Calculated properties

* potassium scandium indium bromide KScIn$_2$Br$_6$ [No. 146], neutral bromine-site vacancy (site 1 of 2), 30 atoms per supercell: PBEsol largest atomic shift in the host crystal 2.866 Å
* Sr$_2$Pd$_3$InSn$_4$ intermetallic [No. 115], neutral indium self-interstitial, 30 atoms per supercell: r²SCAN largest atomic shift in the host crystal 2.549 Å
* SrCa$_3$Zn intermetallic [No. 8], neutral zinc-on-strontium antisite defect (12-fold site), 30 atoms per supercell: r²SCAN largest atomic shift in the host crystal 0.564 Å
* SrAl [Cmcm], neutral O interstitial, 32-atom cell: r²SCAN largest atomic shift in the host crystal 0.200 Å
* LaZn$_2$Al$_2$ intermetallic [No. 139], neutral lanthanum self-interstitial, 25 atoms per supercell: PBEsol largest atomic shift in the host crystal 1.667 Å
* indium gallium aluminum antimonide InGa$_2$AlSb$_4$ [No. 111], neutral aluminum self-interstitial, 32 atoms per supercell: r²SCAN largest atomic shift in the host crystal 2.711 Å
* Hf3Zr3NiSb2 [P31m], neutral H interstitial, 27-atom cell: r²SCAN largest atomic shift in the host crystal 0.037 Å
* Ga$_4$TeSe$_3$ [No. 11], neutral gallium self-interstitial, 32 atoms per supercell: r2SCAN+D3(BJ) largest atomic shift in the host crystal 0.181 Å
* Mo$_{12}$Ir$_2$PtAl intermetallic [No. 25], neutral hydrogen at an interstitial site, 32 atoms per supercell: r²SCAN largest atomic shift in the host crystal 0.136 Å
* Cd$_6$SSe$_3$Te$_2$ [No. 8], neutral fluorine at an interstitial site, 24 atoms per supercell: r²SCAN largest atomic shift in the host crystal 0.266 Å
* barium magnesium bismuth oxide Ba$_2$MgBiO$_6$ [No. 225], neutral hydrogen at an interstitial site, 30 atoms per supercell: r²SCAN largest atomic shift in the host crystal 0.353 Å
* Nb$_2$Mo$_4$IrAl intermetallic [No. 6], neutral carbon at an interstitial site, 32 atoms per supercell: r²SCAN largest atomic shift in the host crystal 0.422 Å
* WMo$_3$Se$_6$Te$_2$ [No. 187], neutral xenon at an interstitial site, 36 atoms per supercell: r2SCAN+rVV10 largest atomic shift in the host crystal 1.812 Å
* W2SSe3 [P3m1], neutral W interstitial, 48-atom cell: r2SCAN+rVV10 largest atomic shift in the host crystal 1.062 Å
* tantalum tungsten carbide Ta$_2$W$_3$C$_5$ [No. 187], neutral carbon self-interstitial, 40 atoms per supercell: r²SCAN largest atomic shift in the host crystal 0.075 Å
* lanthanum palladium antimonide La$_2$PdSb$_2$ [No. 186], neutral palladium self-interstitial, 40 atoms per supercell: PBEsol (remark: doubtful: the cells may differ in a second way, such as a distortion that only some of them made, so their differences needn't come from the stated change) largest atomic shift in the host crystal 0.852 Å